TiVRuAl in F-43m, No. 216 was studied in r²SCAN+SOC, where its orbital moments (spins along a, Ti) equals -0.007 μB, its orbital moments (spins along a, V) equals -0.020 μB and its orbital moments (spins along a, Ru) equals 0.017 μB.
Within r²SCAN+rVV10, Cs2TlLaO4 in I-4 is found to have an electron mass (in the ab plane) of 0.63 m_e and an electron mass (along c) of 0.69 m_e.